According to OFR2, C20H20AsF6O4S12 [P-1] (under 2 GPa) has a mean density of states in a window of roughly ±0.4 eV centred on E_F of 0.069 states/eV per atom. According to WC, YAu3As2 [C2/m] has a mean density of states in a window of roughly ±0.4 eV centred on E_F of 0.213 states/eV per atom. According to r2SCAN, Mo6MnFeAl4C4 [Cm] (+1.6% uniaxial strain along [010]) has a mean density of states in a window of roughly ±0.4 eV centred on E_F of 0.455 states/eV per atom, a spin polarization near the Fermi level of -17.59 %, a largest on-site spin moment of 2.261 μ_B, an energy relative to the unstrained structure of 2.774 meV/atom and a σ_uniaxial (tensile > 0) of 4.227 GPa. According to PBEsol, Ti4VGe3 [I4/mcm] (-1.2% uniaxial deformation along [110]) has a mean density of states in a window of roughly ±0.4 eV centred on E_F of 0.869 states/eV per atom, an energy relative to the unstrained structure of 2.117 meV/atom and a σ_uniaxial (tensile > 0) of -3.579 GPa. According to PBEsol, Cu3ZnAl2 [Cmmm] has a mean density of states in a window of roughly ±0.4 eV centred on E_F of 0.192 states/eV per atom and a relative energy E_rel (reference: Imma ordering) of -0.277 meV/atom. According to GFN1-xTB (tight binding), NbMoSe4 [Pmma] has a mean density of states in a window of roughly ±0.4 eV centred on E_F of 0.625 states/eV per atom, a maximum zone-centre phonon frequency ω_max of the modelled cell of 273.7 cm⁻¹ and a relative energy E_rel (reference: Pmmn ordering) of -3.584 meV/atom. At the TM level, CoAg6Al [P4/mmm] ((001) plane strained biaxially by +1.5%) shows a mean density of states in a window of roughly ±0.4 eV centred on E_F of 0.394 states/eV per atom and a largest on-site spin moment of 1.849 μ_B. According to HSE06, HfNb3In2 [P1] (-3% biaxial strain in the (001) plane) has a mean density of states in a window of roughly ±0.4 eV centred on E_F of 0.514 states/eV per atom, an energy relative to the unstrained structure of 26.31 meV/atom and a mean in-plane stress (negative in compression) of -7.513 GPa. At the r2SCAN level, Ta3Nb2Fe [Cmmm] (AFM, alternating (110) planes) shows a mean density of states in a window of roughly ±0.4 eV centred on E_F of 1.020 states/eV per atom, a largest on-site spin moment of 1.984 μ_B and an E − E_FM (reference started ferromagnetic) of -36.34 meV per Fe atom. At the PBEsol level, Ca3Zn2Ga [P-3m1] (+1% biaxial strain in the (10-10) plane) shows a mean density of states in a window of roughly ±0.4 eV centred on E_F of 0.572 states/eV per atom, an energy relative to the unstrained structure of 0.883 meV/atom and a mean in-plane stress (negative in compression) of 0.787 GPa. At the PBEsol+SOC level, La2Mn4RhB4 [Fmmm] shows a mean density of states in a window of roughly ±0.4 eV centred on E_F of 0.684 states/eV per atom, a largest on-site spin moment of 1.909 μ_B and a maximum on-site orbital magnetic moment (absolute value) of 0.028 μ_B. At the r²SCAN+rVV10 level, VW3Se8 [Pmm2] (-0.5% biaxial strain in the (010) plane) shows a mean density of states in a window of roughly ±0.4 eV centred on E_F of 0.284 states/eV per atom. According to HISS+SOC, Ti6TeS [Amm2] (Amm2 order with 0% unlike pairs) has a mean density of states in a window of roughly ±0.4 eV centred on E_F of 0.461 states/eV per atom. At the PBEsol level, Ta6CrMo5 [Immm] ((010) plane strained biaxially by +1.5%) shows a mean density of states in a window of roughly ±0.4 eV centred on E_F of 0.811 states/eV per atom, an energy relative to the unstrained structure of 9.292 meV/atom and a mean in-plane stress (negative in compression) of 6.136 GPa. At the HISS level, AgAuCu3In [P-3m1] (P-3m1 ordering, 100% unlike pairs) shows a mean density of states in a window of roughly ±0.4 eV centred on E_F of 0.231 states/eV per atom. According to PBEsol, WPO4F [C2/c] ((001) plane strained biaxially by +2%) has a mean density of states in a window of roughly ±0.4 eV centred on E_F of 0.706 states/eV per atom, an energy relative to the unstrained structure of 3.711 meV/atom and a mean in-plane stress (negative in compression) of 2.499 GPa. At the WC level, MoCo2Al [Fm-3m] (spins parallel) shows a mean density of states in a window of roughly ±0.4 eV centred on E_F of 1.077 states/eV per atom, a spin polarization near the Fermi level of -5.97 % and a largest on-site spin moment of 1.088 μ_B. According to PBEsol, Fe7Co3PdNi3 [P4mm] (+3.6% shear deformation between [001] and [100]) has a mean density of states in a window of roughly ±0.4 eV centred on E_F of 0.985 states/eV per atom, a spin polarization near the Fermi level of -45.53 %, a largest on-site spin moment of 2.773 μ_B, an energy relative to the unstrained structure of 5.638 meV/atom and a shear stress σ_s of 4.367 GPa. At the PBEsol level, Cs2MoI3Br3 [P-3m1] (+2% biaxial strain in the (0001) plane, other dimensions held) shows a mean density of states in a window of roughly ±0.4 eV centred on E_F of 0.427 states/eV per atom, a spin polarization near the Fermi level of 91.65 %, a largest on-site spin moment of 1.635 μ_B, an energy relative to the unstrained structure of 2.865 meV/atom and a mean in-plane stress (negative in compression) of 0.596 GPa. According to TPSS, TiCo6Ge6 [P6/mmm] (-0.75% uniaxial deformation along [0001]) has a mean density of states in a window of roughly ±0.4 eV centred on E_F of 0.702 states/eV per atom. According to rev-vdW-DF2, NiGa2S4 [C2/m] (-3% biaxial strain in the (001) plane) has a mean density of states in a window of roughly ±0.4 eV centred on E_F of 0.291 states/eV per atom, a largest on-site spin moment of 0.904 μ_B, an energy relative to the unstrained structure of 16.55 meV/atom and a mean in-plane stress (negative in compression) of -4.617 GPa. According to LDA, Cr4Al2SiC [P-6m2] (under 6 GPa) has a mean density of states in a window of roughly ±0.4 eV centred on E_F of 0.949 states/eV per atom and a largest on-site spin moment of 0.000 μ_B. According to PBEsol, SrCaMg2Cu4 [P4/mmm] (+2% uniaxial strain along [100], other dimensions held) has a mean density of states in a window of roughly ±0.4 eV centred on E_F of 0.427 states/eV per atom, an energy relative to the unstrained structure of 1.384 meV/atom and a σ_uniaxial (tensile > 0) of 1.397 GPa. According to PBEsol, In2SnGeGa2Se6 [Amm2] (+1.5% biaxial strain in the (001) plane) has a mean density of states in a window of roughly ±0.4 eV centred on E_F of 0.398 states/eV per atom, an energy relative to the unstrained structure of 3.357 meV/atom and a mean in-plane stress (negative in compression) of 1.412 GPa.